Simulation summary

According to GGA-PBEsol, the band of the O-H stretch of hydrogen-bonded OH bonded to Si (the higher in wavenumber of 2 such; one mode per cell) at the reacting site after the step O-Ru(EtCp)* + N2H4 → O-Ru(NHNH2)* + EtCpH (earlier: Ru(EtCp)(dmpd) binds at O-H and loses dmpd as Hdmpd; dmpd = 2,4-dimethylpentadienyl) on (101)-oriented alpha-cristobalite SiO2 with 4.9 Q3 Si-OH surface sites per nm² (cell area 1.6 nm²) (remark: not checked against measurements; the product may have lower forms) has an infrared intensity (per cell, field normal to the surface) of 15 km/mol.